First-principles data

Within r2SCAN with HSE06 band edges, a Nb antisite on the Ta site (Nb_Ta) in ordered LiTa0.125Nb0.875O3 (R3) (remark: further charges may be stable) is found to have a transition level above valence band (+4/0) of 0.92 eV and a transition level below conduction band (+4/0) of 4.12 eV.
An Al antisite on the N site (Al_N) in Li3AlN2 (lithium aluminum nitride) (Ia-3) (24d site (0.22, 0, 0.25)) was studied in r2SCAN with HSE06 band edges (remark: further charges may be stable), where its unpaired electrons (charge +4) equals 0.00, its unpaired electrons (charge +3) equals 1, its unpaired electrons (charge 0) equals 2 and its unpaired electrons (charge -1) equals 1.